Computed values

monoclinic Li$_{3}$CrFe$_{2}$O$_{6}$ (C2/m, monoclinic) was studied in PBE+U, where its cell length a equals 12.98 Å, its b lattice parameter equals 2.973 Å, its lattice parameter c equals 5.958 Å and its cell angle beta (conventional cell) equals 103.5 °.
rock-salt CdTe (Fm-3m) (-2.25% uniaxial strain along [110], other dimensions held) was studied in revTPSS, where its mean density of states in a window of roughly ±0.2 eV centred on E$_{F}$ equals 0.383 states/eV per atom and its Fermi velocity averaged over the Fermi surface equals 5.436 10⁵ m/s.
Within PW91, hexagonal Mo$_{3}$C$_{2}$Si (P6$_{3}$/mmc, hexagonal) (remark: doubtful: it includes the strain energy of another functional's geometry) is found to have a formation energy from the elements of -0.05 eV atom⁻¹.
rhombohedral InLuO$_{3}$ (R32, rhombohedral) (at the lattice parameters of GaLuO$_{3}$) was studied in MACE-MPA-0+D3(BJ) (machine-learned potential), where its lowest q = 0 optical phonon frequency ν$_{opt}$ (minus sign if imaginary) equals 130.0 1/cm.
monoclinic FeZnO$_{2}$ (C2/m, monoclinic) was studied in revPBE (remark: not the ground state), where its maximum site-projected spin moment equals 3.598 Bohr magnetons.
Fe3Co3Ga2C (P4mm) was studied in PET-OMat-S (machine-learned potential), where its lowest q = 0 optical phonon frequency ν$_{opt}$ (minus sign if imaginary) equals 131.3 1/cm.
trigonal ordered GeS$_{1.75}$Se$_{0.25}$ (P3m1, trigonal) (+3% (0001) biaxial strain) was studied in PBE+D3(BJ), where its strain energy per atom equals 16.77 meV/atom and its mean in-plane stress σ$_{∥}$ (positive = tensile) equals 4.533 GPa.
monoclinic ScAl$_{5}$N$_{6}$ (C2/m, monoclinic) was studied in DFT-HSE06, where its calculated direct gap E$_{g}$,dir equals 4.620 eV.
Within DFT-PBE, ordered PbS0.25Se0.25Te0.5 (Pmm2, #25) (+0.8% (001) biaxial strain) (remark: doubtful: the result may have an error that comes from the set-up or the analysis) is found to have an average electron effective mass of 0.18 m₀.
Within DFT-PBE, orthorhombic Hf$_{2}$CoPd$_{2}$Si$_{4}$ (Imm2, orthorhombic) is found to have a formation energy from the elements of -0.33 eV atom⁻¹.
Within DFT-r2SCAN, a two-dimensional structure of hafnium ditelluride (remark: doubtful) is found to have a work function φ of 4.75 eV.
trigonal Au$_{2}$Ga$_{2}$SSe$_{3}$ (P3m1, trigonal) was studied in RPBE+D3, where its mean density of states in a window of roughly ±0.2 eV centred on E$_{F}$ equals 0.315 states/eV per atom.